First-principles data

Pb₃S₂Se [#63] | GGA-PBEsol (remark: doubtful) | orientationally averaged electronic relative permittivity εr,∞: 10.86 | polarization-averaged long-wavelength refractive index: 3.296
Co₃Pt₃Ru₃TaV₂ [#2] | PET-OMat-S (machine-learned potential) | bulk modulus B0: 235 GPa
AlGa₂InP₄ [#38] | r²SCAN (remark: without LO-TO splitting) | highest optical phonon frequency at Γ: 416 1/cm
AlLi₂Pd [#216] | r2SCAN+SOC | mean density of states in a window of roughly ±0.2 eV centred on EF: 0.351 states/eV per atom | Fermi-surface average of vF: 8.926 10⁵ m/s